{"compound": "Fe3Mn3Ni2Pt2", "space_group": "P4mm, No. 99", "system": "pressurized to 6 GPa", "method": "HSE", "computed band gap [eV]": 0.00}
{"compound": "IrMo2O8W", "space_group": "P2/m, No. 10", "method": "optB88-vdW+U", "computed band gap [eV]": 0.00}
{"compound": "B2LaV2", "space_group": "I4/mmm, No. 139", "method": "HSE", "computed band gap [eV]": 0.00}
{"compound": "AuCu2Te6", "space_group": "P-31m, No. 162", "method": "LDA", "computed band gap [eV]": 0.00}
{"compound": "Hg2MgTe4Zn", "space_group": "Pmm2, No. 25", "system": "uniaxial strain ε = -1% along [001]", "method": "optB88-vdW", "computed band gap [eV]": 0.36}
{"compound": "Au2CuIn", "space_group": "I-4m2, No. 119", "method": "r²SCAN", "computed band gap [eV]": 0.00}
{"compound": "CuSn2Sb3", "space_group": "Cc", "method": "N12", "computed band gap [eV]": 0.00}
{"compound": "ScCuOSe", "space_group": "R-3m", "method": "HSE", "computed band gap [eV]": 1.75}
{"compound": "Pb2S5Zn3", "space_group": "R3m, No. 160", "system": "pressurized to 4.5 GPa", "method": "GW (G₀W₀@r2SCAN)", "computed band gap [eV]": 1.08}
{"compound": "Be4GeRu", "space_group": "F-43m, No. 216", "method": "HSE", "computed band gap [eV]": 0.00}
{"compound": "Cs2Te5", "space_group": "C2/m, No. 12", "system": "constrained to the Rb2Te5 lattice", "method": "HSE", "computed band gap [eV]": 1.07}
{"compound": "Al2GeO6Zn", "space_group": "P-6m2, No. 187", "method": "LDA", "computed band gap [eV]": 0.00}
{"compound": "Ag2AlLaPb", "space_group": "I4mm, No. 107", "system": "I4mm ordered phase, 50% dissimilar pairs", "method": "r²SCAN", "computed band gap [eV]": 0.00}
{"compound": "CoSi2", "space_group": "C2/m", "system": "on the lattice of CoGe2", "method": "r²SCAN", "computed band gap [eV]": 0.00}
{"compound": "Co3Ge3NiSiTi2", "space_group": "P1, No. 1", "system": "ε = +2% along [100], all other strain components zero", "method": "HSE", "computed band gap [eV]": 0.00}
{"compound": "neptunium disilicide", "space_group": "C2/c, No. 15", "system": "biaxially strained by +4.5% in the (001) plane, cell otherwise fixed", "method": "HSE", "computed band gap [eV]": 0.00}